[r2SCAN] GdZnIn [P63/mmc], (10-10) surface, ending in half a plane of Gd over ZnIn: moment within spheres of topmost atoms (Gd) = 7.32 μB
[r2SCAN] strontium europium rhodium oxide Sr₃EuRhO₆ [#167], (112̄0) slab, 2 Sr termination above 2 O: moment within spheres of topmost atoms (Eu) = 6.03 μB
[r²SCAN+U] barium cobalt oxide Ba₂CoO₄ [#62], (001) slab, Ba termination above 2 O: moment within spheres of topmost atoms (O) = 0.41 μB, moment within spheres of topmost atoms (Co) = 2.92 μB
[r2SCAN] manganese iron boride MnFeB₂ [#11], (012) slab, 2 B termination above MnFe: moment within spheres of topmost atoms (Fe) = 2.29 μB, moment within spheres of topmost atoms (Mn) = 2.88 μB
[r2SCAN] Fe5Ni7 [C2/m], (31-2) surface, ending in Fe5Ni7 over Fe5Ni7: moment within spheres of topmost atoms (Fe) = 3.11 μB, moment within spheres of topmost atoms (Ni) = 0.82 μB
[r²SCAN+U] monoclinic double perovskite strontium cobalt tungstate(010) surface, O termination above O: moment within spheres of topmost atoms (Co) = 2.46 μB
[r2SCAN] Fe₂OS₂Sr(011) surface [#59], FeS₂ termination above Sr: moment within spheres of topmost atoms (Fe) = 2.94 μB
[r2SCAN] defect chalcopyrite manganese gallium selenide(100) surface, a half layer of Se termination above MnGa₂: moment within spheres of topmost atoms (Mn) = 4.22 μB
[r2SCAN] Co5Al4Si [P4/mmm], (001) surface, ending in half a plane of Si over Co: moment within spheres of topmost atoms (Co) = 0.09 μB
[r2SCAN] intermetallic ScRuGa(110) surface [#74], a half layer of RuGa termination above Sc: moment within spheres of topmost atoms (Ru) = 0.18 μB
[r2SCAN] europium hexaboride(111) surface [#221], 3 B termination above Eu: moment within spheres of topmost atoms (Eu) = 6.62 μB
[r²SCAN+U] MnSO4 [Cmcm], (001) surface, ending in half a plane of Mn over O: moment within spheres of topmost atoms (Mn) = 4.08 μB
[r²SCAN+rVV10] P₄S₁₃V₂(011) surface [#2], 2 S termination above 2 S and S: moment within spheres of topmost atoms (V) = 1.15 μB
[r2SCAN] C15 GdFe2 [Fd-3m], (100) surface, ending in half a plane of Fe over Gd: moment within spheres of topmost atoms (Fe) = 2.92 μB, moment within spheres of topmost atoms (Gd) = 7.51 μB
[r2SCAN] indium chromium oxide In₂Cr₃O₈ [#12], (100) slab, In termination above 2 O: moment within spheres of topmost atoms (Cr) = 2.11 μB
[r2SCAN] Ba4InIr3O12 [C2/m], (110) surface, ending in half a plane of In over Ba, O, 2 O, BaO and 2 O: moment within spheres of topmost atoms (Ir) = 0.74 μB
[r2SCAN] gold vanadium sulfide AuV₂S₄ [#44], (010) slab, a half layer of Au termination above 2 S: moment within spheres of topmost atoms (V) = 0.82 μB
[r²SCAN+U] Ba2NdMoO6 [P-1], (100) surface, ending in half a plane of Nd over O (remark: The ionisation energy lies outside the usual range, so it may be wrong; 4f moments left out): moment within spheres of topmost atoms (Mo) = 0.46 μB
[r²SCAN+U] Ba₂CoLa₂O₁₂Te₂(011̄5) surface [#148], LaO₂ termination above Ba: moment within spheres of topmost atoms (Co) = 2.55 μB
[r²SCAN+U] schafarzikite-type NiO₄Sb₂(100) surface, SbO₂ (out of Sb₂O₂) termination above Sb (out of Sb₂O₂) and O: moment within spheres of topmost atoms (Ni) = 1.67 μB
[r2SCAN] B₂CNi₂U(101) surface [#139], a half layer of U termination above Ni: moment within spheres of topmost atoms (U) = 2.11 μB
[r2SCAN] intermetallic UAu₂Al(010) surface [#62], a half layer of UAl termination above Au: moment within spheres of topmost atoms (U) = 2.78 μB
[r2SCAN] titanium iron antimonide TiFeSb [#216], (110) slab, TiFeSb termination above TiFeSb: moment within spheres of topmost atoms (Ti) = 1.05 μB, moment within spheres of topmost atoms (Fe) = 2.73 μB
[r2SCAN] CrP4 [C2/c], (001) surface, ending in 2 P over Cr: moment within spheres of topmost atoms (Cr) = 2.61 μB
[r2SCAN] CoFS(110) surface [#10], F termination above S: moment within spheres of topmost atoms (Co) = 2.34 μB
[r²SCAN+U] Mn3O4 [I41/amd], (001) surface, ending in half a plane of Mn over Mn2O4: moment within spheres of topmost atoms (Mn) = 4.00 μB
[r2SCAN] intermetallic GdAl(100) surface [#57], Gd termination above Al: moment within spheres of topmost atoms (Gd) = 7.64 μB
[r²SCAN+U] LuO₃V perovskite(100) surface, 2 O termination above Lu: moment within spheres of topmost atoms (V) = 1.44 μB
[r²SCAN+U] lanthanum vanadium oxide La₃VO₆ [#36], (100) slab, a half layer of O termination above La, a half layer of O and LaVO₂: moment within spheres of topmost atoms (V) = 1.45 μB
[r²SCAN+rVV10] P₄S₁₂U(101) surface [#88], 2 S termination above S and P: moment within spheres of topmost atoms (U) = 1.90 μB
[r²SCAN+rVV10] AgO₈S₂Se(101̄) surface [#12], O termination above 2 O: moment within spheres of topmost atoms (Se) = 0.17 μB
[r2SCAN] orthorhombic gadolinium pyrosilicate(100) surface [#62], Si termination above 2 O: moment within spheres of topmost atoms (Gd) = 6.85 μB